Within r²SCAN+rVV10, a surface Hf atom (bonded to 4 O, and to 2 O of the adsorbate; 0.8 Å below the adsorbate-free surface's top heavy atom) beside reacted H2O2 (split into HO2 (on Hf) and H (on O)) on clean monoclinic HfO₂(001) surface (at a coverage of 0.95/nm²) (remark: the surface is metastable, as it has a lower form; other products may be lower) is found to have a minimum Hf–O bond length of 1.94 Å, a longest Hf–O bond length of 2.19 Å, a minimum substrate–adsorbate bond length d(Hf–O) of 2.09 Å and a distance from Hf to its farthest bonded O neighbour in the adsorbate of 2.23 Å.